Calculated properties

amorphous InGaZnO_x (In/Ga/Zn molar ratio 3/2/1), In atom (bonded to 6 O at 2.07 to 2.29 Å) (the lower in coupling of 2 such), defect-free quenched configuration #5 by HSE06 on r²SCAN geometries (remark: such values missed their lab check, which had only other elements; a learned potential made the glass) -> quadrupole coupling C_Q of ¹¹⁵In -281 MHz
amorphous In-Ga oxide (In:Ga = 3:1), In atom (bonded to 6 O; 3.60 Å from the defect) at an O vacancy with one H 2.3 Å away (charge -1; as H on metal; the missing O was bonded to 4 In; the metals nearest to the vacant site are Ga at 1.6 Å, In at 2.2 Å, In at 2.3 Å, In at 2.6 Å and In at 3.7 Å) by r2SCAN meta-GGA (remark: such values missed their lab check, which had only other elements; a learned potential made the glass; it may ionize in a larger cell; metals trap two of the electrons, and in HSE06 such forms are almost never as stable as charge +1) -> quadrupole coupling C_Q of ¹¹⁵In 206 MHz, field-gradient asymmetry η 0.47
amorphous InGaZnO_x (In/Ga/Zn molar ratio 3/1/1), In atom (bonded to 5 O; 3.61 Å from the defect) at an O vacancy with one H 3.9 Å away (charge +1; as H on metal; the missing O was bonded to 1 In and 3 Zn; the metals nearest to the vacant site are Zn at 2.0 Å, Zn at 2.1 Å, Zn at 2.4 Å, In at 2.5 Å and In at 3.0 Å) by HSE06 on r²SCAN geometries (remark: such values missed their lab check, which had only other elements; a learned potential made the glass) -> quadrupole coupling C_Q of ¹¹⁵In 253 MHz
amorphous InGaZnO_x (In/Ga/Zn molar ratio 10/1/1), In atom (bonded to 5 O; to 6 O without the defect; 2.45 Å from the defect) at an O vacancy holding one H (charge +1; as H on metal; the missing O was bonded to 4 In; nearest metals In at 2.1 Å, In at 2.1 Å, In at 2.5 Å, In at 2.9 Å and Zn at 3.7 Å) by HSE06 on r²SCAN geometries (remark: such values missed their lab check, which had only other elements; a learned potential made the glass) -> quadrupole coupling C_Q of ¹¹⁵In 331 MHz